Simulation summary

formula; space group; system; theory; mean distance from Mg to 4 C neighbours (for the defect's Mg) [Å]; net spin moment [μB]
4H-silicon carbide; P63mc, No. 186; defect pair of vanadium replacing Si and Mg replacing Si, 4H polytype, charge state +1, point group Cs; r2SCAN; 2.113; 2